DFT results

DFT-r2SCAN predicts that SnAsSe3 (space group P6_3mc, #186) (remark: doubtful: it includes the strain energy of another functional's geometry) has an energy of formation of -0.21 eV per atom.